We ran PET-MAD-S 1.6 (machine-learned potential) on Cd5SSe2Te2 (space group Imm2) and found that its volume is 24.5 A^3/atom.

When NbAsO5 (space group P4/nmm) (+2% strain applied along the [110] axis) is calculated with PBE, the volume is 13.6 A^3/atom.